{"formula": "gaseous CuOI", "xc": "PBE0-D3(BJ)//ωB97X-D3(BJ)", "remark": "the singlet is spin-contaminated, so the true gap may be twice this", "energy of the singlet relative to the triplet [kJ/mol]": 33.2}
{"formula": "GaN(0001), with NH2 on three in four of the top Ga atoms and NH3 on the rest", "case": "recoil ejection of NH3 from the surface, kick along the outward normal to the group NH3 as a whole, which has 1 N-Ga bond to the surface and whose N lies 0.55 Å below the highest atom, 1.05 nm² cell at 0 K", "xc": "r2SCAN molecular dynamics", "remark": "not checked against measurements", "outward kinetic energy left to the NH3 once it has escaped (estimated after a recoil of 2.736 eV) [eV]": 0.34, "outward kinetic energy left to the NH3 once it has escaped (estimated after a recoil of 3.593 eV) [eV]": 1.10}
{"formula": "surface Si3H8 splitting into SiH3SiH2 and SiH3, all adsorbed, on Ni/Si-terminated NiSi(111) precovered with 1.3 iPr-amd per nm²", "case": "1.54 nm² cell, iPr-amd: N,N'-diisopropylacetamidinate", "xc": "optB88-vdW//rev-vdW-DF2", "remark": "the same calculation in rev-vdW-DF2 missed its lab check on clean surfaces' barriers; the layer rearranges into a higher form than its reference, and a lower one may exist; the clean surface's cell may differ in width", "energy of the transition state less that on the clean surface, both relative to the gas [eV]": -0.06}
{"formula": "the aqueous conversion of [Bi(C4H5O6)(H2O)7]²⁺ (square antiprismatic, singlet, ligand bound by 1 carboxyl O, protonated at alcohol O ×2 and carboxyl O) to [Bi(C4H5O6)(H2O)6]²⁺ (pentagonal bipyramidal, singlet, ligand bound by 1 carboxyl O, protonated at alcohol O ×2 and carboxyl O)", "case": "balanced by liquid water; ligand, in any protonation state: L-tartrate", "xc": "PBE0-D3(BJ)/SMD//B3LYP-D4 with no outer waters", "remark": "not checked against measurements", "standard Gibbs energy change at 25 °C [kJ/mol]": 17.5}
{"formula": "gas-phase ligand exchange SiF4 + Si(CH3)3(N(CH3)2) → SiF3N(CH3)2 + SiF(CH3)3", "xc": "PBE0-D3(BJ)//ωB97X-D3(BJ)", "remark": "not checked against measurements", "reaction enthalpy at 298 K [kJ/mol]": -32.7}
{"formula": "MoSSe (S-Mo-Se upward) sliding atop MoSSe (Se-Mo-S upward) from AbA BcB to AbA CaC stacking", "case": "under a vertical pressure of 8 GPa, sites lettered from the bottom, anions in capitals", "xc": "optB86b-vdW", "remark": "the same calculation in r2SCAN+rVV10 missed its lab check; sensitive to the choice of valence shells", "width of a shear domain wall (Frenkel-Kontorova model) [nm]": 1.98}
{"formula": "adsorbate-free Ta(110)", "case": "Si atom (in SiH3; bonded to 3 H, and to 3 Ta of the surface; one of 2 alike) of the adsorbed product of the step Si2H6 → SiH3* + SiH3*, coverage 0.81 per nm²", "xc": "r2SCAN+rVV10", "remark": "the product may have lower forms", "shortest bond length Si-H [Å]": 1.49, "longest bond length Si-H [Å]": 1.67, "shortest bond length Si-Ta (to the surface) [Å]": 2.57, "longest bond length Si-Ta (to the surface) [Å]": 2.66, "height above the adsorbate-free surface's top heavy atom [Å]": 2.0}
{"formula": "H interstitial in amorphous In-Ga-O (In:Ga = 1:5)", "case": "180-atom sample no. 4", "xc": "HSE06 + transition-state theory with r2SCAN prefactors", "remark": "a learned potential made the glass; the activation energy is too high, to judge by measurements", "log10 of the diffusivity's Arrhenius prefactor in cm²/s (charge +1, 100 to 400 °C)": -1.3}